Task: estimate the optB88-vdW//rev-vdW-DF2 result for the dissociation of adsorbed CHNH2 into adsorbed NH2 and CH on the Si-terminated CoSi2(111) surface (remark: the same calculation in rev-vdW-DF2 missed its lab check).
Answer: barrier height from the adsorbed reactant to the transition state 0.81 eV

Task: estimate the ωB97X-D3(BJ) result for the protonolysis reaction SiCl4(g) + CH3CH(CH3)OH(g) → SiCl3OCH(CH3)2(g) + HCl(g).
Answer: d(Si-Cl) for the reacting bond of reactant 1 2.02 Å, Si-Cl Mayer BO (reacting bond, reactant 1) 1.25, Hirshfeld atomic charge on silicon in reactant 1 0.34 e, internuclear distance of the reacting H–O bond in the second reactant 0.96 Å and H–O Mayer bond order in the second reactant (reacting bond) 0.98

Q: What does ωB97M-V//ωB97X-D3(BJ) give for the gas-phase dissociative electron attachment e⁻ + TaFCl4 → TaCl4⁻ + F (remark: not checked against measurements; a ground state's spin is unsure)?
A: The 0 K thermochemical threshold energy is 3.35 eV.

Q: What does LAK on r2SCAN geometries give for a Ga atom (bonded to 5 O at 1.83 to 2.14 Å) in amorphous In-Ga-Zn-O (In:Ga:Zn = 1:2:1) (defect-free, quenched sample 4) (remark: such values missed their lab check; a learned potential made the glass)?
A: The ⁷¹Ga C_Q is -25.2 MHz.